Calculated properties

formula  case  method  remark  result
Ga vacancy near the Si3N4/Al0.25Ga0.75N interface, polar faces  Al0.25Ga0.75N side of interface 1 with Si3N4 (Al0.25Ga0.75N(0001), metal polarity), distance 3.2 Å  r²SCAN  one site in one model; the defect moves or rebonds away from this site; the same calculation in HSE06 missed its lab check  Et − Ev (+3/0), Al0.25Ga0.75N 0.25 eV
an O vacancy with added 2 H near the interface of Al2O3 on Al0.25Ga0.75N(0001)  0.8 Å into the amorphous Al2O3 from interface 1, the Ga face, (0001), of Al0.25Ga0.75N against Al2O3  HISS  one site in one model; a metastable level in HSE06; the passivant doesn't stay bonded at the defect; the same calculation in HSE06 missed its lab check  Et − Ev (+2/+1), Al0.25Ga0.75N 4.07 eV; Et − Ev (+1/0), Al0.25Ga0.75N 1.70 eV
aluminum on the silicon site near the interface of SiO2 on polar-face Al0.25Ga0.75N  depth 5.7 Å in a-SiO2 from interface 2 with the N face (000-1) of Al0.25Ga0.75N, site with 4 O neighbours  HSE06  one site in one model; a metastable level; includes a wider rearrangement of the stack; involves a charge at which the stack's own anions bond to each other; not converged with the cell's size; this method missed its lab check  Et − Ev (+2/+1), Al0.25Ga0.75N 0.73 eV; energy from the +2/+1 defect transition level up to the Al0.25Ga0.75N CBM 2.99 eV; +2/+1 trap level above the valence band edge of amorphous SiO2 1.56 eV; trap level (+2/+1) below EC of a-SiO2 5.91 eV